DFT results

## Ce3 O8 Sn1 [Pm-3m, No. 221]
MACE-MPA-0 (machine-learned potential) results
remark: doubtful: the cell and its end members may not have kept one structure
mixing energy relative to CeO2 and SnO2 in the Fm-3m structure: 60.35 meV per atom

## CeSnO4 [P4/mmm]
optPBE-vdW results
mixing energy relative to CeO2 and SnO2 in the Fm-3m structure: 114.0 meV per atom